| formula | symmetry | case | method | result | experiment |
|---|---|---|---|---|---|
| chalcopyrite zinc silicon arsenide | - | silicon-site manganese (Mn_Si), 1 in 10 | rev-vdW-DF2 | net spin moment of the cell 3.002 μB; largest spin moment on one atom 3.258 μB | - |
| scheelite-type strontium molybdate | - | strontium-site calcium (Ca_Sr), 1 in 8 | HSE | computed widest gap near the Fermi level 5.189 eV; computed gap between filled and empty levels 5.189 eV | - |
| B1 potassium iodide | - | - | GGA-PBEsol | computed band gap 3.86 eV | band gap = 6.0 eV (rocksalt) |
| Cu1 In2 Mn1 | P4/mmm | - | GGA-PBEsol | lattice constant a 2.994 Å; lattice constant c 3.668 Å; density 8.794 g/cm³; mean distance to the nearest neighbour 2.801 Å; mean distance from Mn to its 12 nearest neighbours 2.865 Å; mean distance from Cu to its 12 nearest neighbours 2.865 Å | - |